optPBE-vdW predicts that HfSHBr (space group R3m, no. 160) has a calculated energy band gap of 2.27 eV.
HSE gives a (100) slab of Ir₂Ni₈Zn (space group C2/m, no. 12) (12.2 Å film) a calculated energy band gap of 0.00 eV.
HSE12s gives Zr₃W₃N₄ (space group C2, no. 5) a calculated energy band gap of 0.00 eV.
In experiments on bulk Ta2O5 (orthorhombic), the band gap is 4.1 eV. MS2 predicts that a (001) slab of B-tantalum(V) oxide (space group C2/c, no. 15) (8.0 Å film) has a calculated energy band gap of 3.19 eV.
HSE gives a (010) slab of Ag₂HgGeSe₃Te (space group Cm, no. 8) (12.6 Å film) a calculated energy band gap of 1.39 eV.
MS1 predicts that MgSnP2O8 (space group C2/m) has a calculated energy band gap of 3.65 eV.
HSE predicts that a (110) slab of CaLaZn (space group I4mm, no. 107) (5.1 Å film) has a calculated energy band gap of 0.00 eV.
GAM predicts that YbNi₂AsP (space group Fmm2, no. 42) (remark: 4f levels left out) has a calculated energy band gap of 0.00 eV.
HSE predicts that a (100) slab of SrZn₂Sn₂ (space group P2₁/m, no. 11) (18.7 Å film) has a calculated energy band gap of 0.00 eV.
HSE predicts that RbVBr₃ (space group P6₃/mmc, no. 194) has a calculated energy band gap of 3.25 eV.
HSE12s gives a (010) slab of BaCu₂P₄ (space group Fddd, no. 70) (12.6 Å film) a calculated energy band gap of 0.00 eV.
HSE predicts that a (110) slab of Ba₃Au₂Ge₄ (space group C2/m, no. 12) (8.3 Å film) has a calculated energy band gap of 0.00 eV.